DFT results

Calculations on hexagonal Ga1 Sn1 (No. 187) with MACE-MPA-0 (machine-learned potential) yield an E$_{f}$ of 0.05 eV per atom.
Calculations on tetragonal Cu1 Rh2 Zr3 (No. 123) with DFT (PBEsol) yield a mean density of states in a window of roughly ±0.2 eV centred on E$_{F}$ of 0.795 states/eV per atom.
With DFT (r2SCAN), we obtain for orthorhombic In2 Pu1 (No. 65) ((100) biaxial strain, ε = +1.5%) (remark: not the ground state; doubtful: it relaxed to a cell whose proportions differ from the given one's by over 8%) an atomic volume of 26.4 Å³ per atom.
Calculations on C22H14N2 (P21/c) (at 3 GPa) with r2SCAN+rVV10 yield a computed energy gap of 2.08 eV.